We ran a collision-limit estimate on r2SCAN-D4//PBE0-D3(BJ) on the gas-phase reaction AlH2(SiMe3) → AlH2 + SiMe3 (remark: not checked against measurements) and found that its log10 k∞ (s⁻¹), upper bound, 200 °C is -11.3, its log10 k∞ (s⁻¹), upper bound, 300 °C is -6.3 and its log10 k∞ (s⁻¹), upper bound, 400 °C is -2.8.
When the gas-phase reaction SiH3(CF3) → SiH3 + CF3 is calculated with a collision-limit estimate on ωB97M(2)//PBE0-D3(BJ) (remark: not checked against measurements), the log10 k∞ (s⁻¹), upper bound, 200 °C is -21.1, the log10 k∞ (s⁻¹), upper bound, 300 °C is -14.2 and the log10 k∞ (s⁻¹), upper bound, 400 °C is -9.4.
We ran a collision-limit estimate on CCSD(T)//PBE0-D3(BJ) on the gas-phase reaction GeHMe3 → GeHMe2 + Me (remark: not checked against measurements) and found that its log10 k∞ (s⁻¹), upper bound, 200 °C is -18.2, its log10 k∞ (s⁻¹), upper bound, 300 °C is -11.8 and its log10 k∞ (s⁻¹), upper bound, 400 °C is -7.2.
When the gas-phase reaction SnCl2(py) → SnCl2 + pyridine (py: pyridine) is calculated with a collision-limit estimate on ωB97M(2)//PBE0-D3(BJ) (remark: not checked against measurements), the log10 k∞ (s⁻¹), upper bound, 200 °C is 7.1, the log10 k∞ (s⁻¹), upper bound, 300 °C is 9.1 and the log10 k∞ (s⁻¹), upper bound, 400 °C is 10.4.
We ran a collision-limit estimate on ωB97M(2)//PBE0-D3(BJ) on the gas-phase reaction AlMeCl2(SMe2) → AlMeCl2 + Me2S (remark: not checked against measurements) and found that its log10 k∞ (s⁻¹), upper bound, 200 °C is 6.9, its log10 k∞ (s⁻¹), upper bound, 300 °C is 8.8 and its log10 k∞ (s⁻¹), upper bound, 400 °C is 10.2.
We ran a collision-limit estimate on PBE0-D3(BJ) on the gas-phase reaction SiCl2(OiPr)2 → SiCl(OiPr)2 + Cl (remark: not checked against measurements) and found that its log10 k∞ (s⁻¹), upper bound, 200 °C is -34.3, its log10 k∞ (s⁻¹), upper bound, 300 °C is -25.2 and its log10 k∞ (s⁻¹), upper bound, 400 °C is -18.7.
We ran a collision-limit estimate on ωB97M(2)//PBE0-D3(BJ) on the gas-phase reaction SnCp2 → SnCp + Cp (remark: not checked against measurements) and found that its log10 k∞ (s⁻¹), upper bound, 200 °C is -10.8, its log10 k∞ (s⁻¹), upper bound, 300 °C is -5.3 and its log10 k∞ (s⁻¹), upper bound, 400 °C is -1.5.
When the gas-phase reaction [AlMe2(NMe2)]2 → 2 AlMe2(NMe2) is calculated with a collision-limit estimate on ωB97M-V//PBE0-D3(BJ) (remark: not checked against measurements), the log10 k∞ (s⁻¹), upper bound, 200 °C is -4.5, the log10 k∞ (s⁻¹), upper bound, 300 °C is -0.3 and the log10 k∞ (s⁻¹), upper bound, 400 °C is 2.7.
When the gas-phase reaction WCl5(AsH3) → WCl5 + AsH3 is calculated with a collision-limit estimate on PBE0-D3(BJ) (remark: not checked against measurements; spin-orbit coupling is treated only roughly), the log10 k∞ (s⁻¹), upper bound, 200 °C is 11.1, the log10 k∞ (s⁻¹), upper bound, 300 °C is 12.1 and the log10 k∞ (s⁻¹), upper bound, 400 °C is 12.8.
When the gas-phase reaction SiMe2(OH)2 → SiMe2(OH) + OH is calculated with a collision-limit estimate on r2SCAN-D4//PBE0-D3(BJ) (remark: not checked against measurements), the log10 k∞ (s⁻¹), upper bound, 200 °C is -40.4, the log10 k∞ (s⁻¹), upper bound, 300 °C is -30.1 and the log10 k∞ (s⁻¹), upper bound, 400 °C is -22.9.
We ran a collision-limit estimate on ωB97M-V//PBE0-D3(BJ) on the gas-phase reaction Ru(CO)4(PH3) → Ru(CO)3(PH3) + CO (remark: not checked against measurements) and found that its log10 k∞ (s⁻¹), upper bound, 200 °C is 3.6, its log10 k∞ (s⁻¹), upper bound, 300 °C is 6.1 and its log10 k∞ (s⁻¹), upper bound, 400 °C is 7.8.
When the gas-phase reaction WCl3(OiPr)3 → WCl2(OiPr)3 + Cl is calculated with a collision-limit estimate on r2SCAN-D4//PBE0-D3(BJ) (remark: not checked against measurements; the functionals disagree widely), the log10 k∞ (s⁻¹), upper bound, 200 °C is -18.2, the log10 k∞ (s⁻¹), upper bound, 300 °C is -12.0 and the log10 k∞ (s⁻¹), upper bound, 400 °C is -7.6.
We ran a collision-limit estimate on r2SCAN-D4//PBE0-D3(BJ) on the gas-phase reaction MoOBr3 → MoOBr2 + Br (remark: not checked against measurements) and found that its log10 k∞ (s⁻¹), upper bound, 200 °C is -15.6, its log10 k∞ (s⁻¹), upper bound, 300 °C is -10.0 and its log10 k∞ (s⁻¹), upper bound, 400 °C is -6.1.
We ran a collision-limit estimate on PBE0-D3(BJ) on the gas-phase reaction GaH2(NMe2) → GaH2 + NMe2 (remark: not checked against measurements) and found that its log10 k∞ (s⁻¹), upper bound, 200 °C is -16.6, its log10 k∞ (s⁻¹), upper bound, 300 °C is -10.4 and its log10 k∞ (s⁻¹), upper bound, 400 °C is -6.1.
We ran a collision-limit estimate on ωB97M-V//PBE0-D3(BJ) on the gas-phase reaction GaBr3(thf) → GaBr3 + THF (thf: tetrahydrofuran) (remark: not checked against measurements) and found that its log10 k∞ (s⁻¹), upper bound, 200 °C is 6.3, its log10 k∞ (s⁻¹), upper bound, 300 °C is 8.4 and its log10 k∞ (s⁻¹), upper bound, 400 °C is 9.9.
When the gas-phase reaction Zr(NMe2)2(OH)2 → Zr(NMe2)2(OH) + OH is calculated with a collision-limit estimate on CCSD(T)//PBE0-D3(BJ) (remark: not checked against measurements), the log10 k∞ (s⁻¹), upper bound, 200 °C is -40.3, the log10 k∞ (s⁻¹), upper bound, 300 °C is -30.3 and the log10 k∞ (s⁻¹), upper bound, 400 °C is -23.3.
We ran a collision-limit estimate on ωB97M-V//PBE0-D3(BJ) on the gas-phase reaction ScCl2(NiPr2) → ScCl2 + NiPr2 (remark: not checked against measurements; unsure, as CCSD(T) disagrees) and found that its log10 k∞ (s⁻¹), upper bound, 200 °C is -22.0, its log10 k∞ (s⁻¹), upper bound, 300 °C is -14.7 and its log10 k∞ (s⁻¹), upper bound, 400 °C is -9.6.
We ran a collision-limit estimate on ωB97M-V//PBE0-D3(BJ) on the gas-phase reaction [Ca(NMe2)2]2 → 2 Ca(NMe2)2 (remark: not checked against measurements) and found that its log10 k∞ (s⁻¹), upper bound, 200 °C is -10.6, its log10 k∞ (s⁻¹), upper bound, 300 °C is -5.4 and its log10 k∞ (s⁻¹), upper bound, 400 °C is -1.8.
When the gas-phase reaction [WOF4]2 → 2 WOF4 is calculated with a collision-limit estimate on ωB97M-V//PBE0-D3(BJ) (remark: not checked against measurements), the log10 k∞ (s⁻¹), upper bound, 200 °C is 11.5 and the log10 k∞ (s⁻¹), upper bound, 300 °C is 12.7.
When the gas-phase reaction Hf(NMe2)3(NiPr2) → Hf(NMe2)3 + NiPr2 is calculated with a collision-limit estimate on PBE0-D3(BJ) (remark: not checked against measurements), the log10 k∞ (s⁻¹), upper bound, 200 °C is -21.0, the log10 k∞ (s⁻¹), upper bound, 300 °C is -13.8 and the log10 k∞ (s⁻¹), upper bound, 400 °C is -8.7.
We ran a collision-limit estimate on CCSD(T)//PBE0-D3(BJ) on the gas-phase reaction AgCl(SMe2) → AgCl + Me2S (remark: not checked against measurements) and found that its log10 k∞ (s⁻¹), upper bound, 200 °C is 2.6, its log10 k∞ (s⁻¹), upper bound, 300 °C is 5.2 and its log10 k∞ (s⁻¹), upper bound, 400 °C is 7.0.
We ran a collision-limit estimate on CCSD(T)//PBE0-D3(BJ) on the gas-phase reaction GeCl3(OSiMe3) → GeCl3 + OSiMe3 (remark: not checked against measurements) and found that its log10 k∞ (s⁻¹), upper bound, 200 °C is -29.6, its log10 k∞ (s⁻¹), upper bound, 300 °C is -20.9 and its log10 k∞ (s⁻¹), upper bound, 400 °C is -14.9.
When the gas-phase reaction AgCl(py) → AgCl + pyridine (py: pyridine) is calculated with a collision-limit estimate on ωB97M(2)//PBE0-D3(BJ) (remark: not checked against measurements), the log10 k∞ (s⁻¹), upper bound, 200 °C is 2.3, the log10 k∞ (s⁻¹), upper bound, 300 °C is 5.0 and the log10 k∞ (s⁻¹), upper bound, 400 °C is 6.9.
When the gas-phase reaction [BaF2]2 → 2 BaF2 is calculated with a collision-limit estimate on CCSD(T)//PBE0-D3(BJ) (remark: not checked against measurements), the log10 k∞ (s⁻¹), upper bound, 200 °C is -8.5, the log10 k∞ (s⁻¹), upper bound, 300 °C is -3.8 and the log10 k∞ (s⁻¹), upper bound, 400 °C is -0.6.